Simulation summary

Ca2Au2O3 (Cmcm)
functional: r2SCAN
net magnetic moment: 0.0 μB/atom